DFT results

[r2SCAN+rVV10] hexagonal TiSe2 (space group P63mc): formation energy = -1.30 eV/atom
[DFT (r2SCAN)] (0 0 1)-oriented orthorhombic Ba2Ge surface (space group Pnma), terminated by Ba over Ge: work function = 1.94 eV